Within DFT-PBEsol, BaSr3Sn2O8 (Cm) is found to have an enthalpy of mixing ΔH_mix from the Cmce end members Sr2SnO4 and Ba2SnO4 of 9.371 meV atom⁻¹.
Within r2SCAN+rVV10, Pd7ZnAs2Te2 (I4/mmm) is found to have an average DOS within approximately ±0.4 eV of the Fermi level of 0.385 states/eV per atom.
Within DFT (LDA), Bi3GaS3TeSe2 (Pm) (remark: doubtful: it includes the strain energy of another functional's geometry) is found to have a formation enthalpy of -0.37 eV per atom.
Neutral B_i in Hf2Ta3VC6 (C2/m) (36-atom cell) was studied in SOGGA, where its average DOS within approximately ±0.4 eV of the Fermi level equals 0.291 states/eV per atom.